DFT results

* orthorhombic perovskite lead(II) zirconate [Pbam], lead-site gold, 4h lattice site, first shell of 8 O atoms, mean neighbour separation 2.73 Å: DD-RSH-CAM (remark: this charge state isn't settled) d_NN(Au–Zr) at q = -3 3.02 Å, Δr(Au) from the lattice site, q = -3 0.86 Å